## NiCo4VS8 (space group R3m)
r2SCAN results
C11: 223 GPa
C12: 83.1 GPa
C13: 76.8 GPa
C33: 194 GPa
C44: 61.3 GPa
C14: 1.8 GPa